First-principles data

Cs$_{2}$RbCrO$_{4}$ (space group C2, No. 5); r2SCAN+U; effective density of valence states at 300 K: 2.1e+20 per cm³; distance to the next valence band of its spin: 2.40 eV; distance to the valence top of the other spin: 2.47 eV